Calculated properties

Fe (P6/mmm), (11$\bar{2}$0) surface, 5.7 Å slab / GGA-PBEsol (remark: doubtful) / net magnetic moment 0.9 μB/atom
Ga3 In5 Se7 Te1 (Pm), As substituting for Se (As$_{\mathrm{Se}}$) (site 1 of 7), As doping level: 3.57% / HSE06+D3(BJ) / theoretical widest gap near the Fermi level 0.936 eV / theoretical gap between filled and empty levels 0.000 eV
Cr3Ni (Pm-3n) / optB88-vdW / density of states within about 0.4 eV of the Fermi level 1.418 states/eV per atom
Ru1 V5 W4 (P4/mmm), (110) surface, 8.6 Å slab / HSE / density of states within about 0.2 eV of the Fermi level 0.631 states/eV per atom
Ge2 N4 Sn1 (I$\bar{4}$2d), In substituting for Sn (In$_{\mathrm{Sn}}$), substitution level 1/4 / r²SCAN / theoretical widest gap near the Fermi level 1.330 eV / theoretical gap between filled and empty levels 0.000 eV
BiRhBr6 (C2), sheet, 2 layers / TM / mean electron effective mass 5.34 m_e
RhNi3 (Pm-3m) / PBEsol+SOC / net magnetic moment 0.6 μB/atom
Co5 V4 (I4/mmm), (110) surface, 10.7 Å slab / GGA-PBEsol / density of states within about 0.2 eV of the Fermi level 1.260 states/eV per atom